Calculated properties

crystal; symmetry; theory; remark; highest zone-center phonon frequency [cm-1]
Mg3ZrAu4; Im-3m; DFT (PBEsol); without LO-TO splitting; 249